When TiN(100)/K₂Se₃(010) is calculated with r2SCAN+rVV10 (remark: this method failed a lab check: work of separation), the work of separation is 0.947 J/m².

When Pd(110)/InGaN₂(100) [wurtzite (11-20)] is calculated with r2SCAN+rVV10 (remark: this method failed a lab check: work of separation), the work of separation is 2.47 J/m².